## monoclinic Cs2HgI4 (cesium tetraiodomercurate(II)) (P21/m, No. 11)
DFT-HSE06 results
calculated Eg (direct): 2.83 eV

## monoclinic Cs2OSiTe2 (P21/m, No. 11)
DFT-r2SCAN results
total magnetic moment per atom: 0.00 Bohr magnetons per atom

## rhombohedral B2O6RaSn (R-3, No. 148)
DFT-r2SCAN results
ε_elec from r2SCAN: 3.06

## cubic Au2HfIn (Fm-3m, No. 225)
DFT-r2SCAN results
r2SCAN square-wire resistivity ρ (w = 8 nm, T = 300 K): 32.1 μΩ-cm